DFT results

| crystal | symmetry | theory | remark | ΔE_f [eV/atom] |
|---|---|---|---|---|
| TaGe2 | P6222 | HSE06 hybrid DFT | doubtful: it includes the strain energy of another functional's geometry | -0.28 |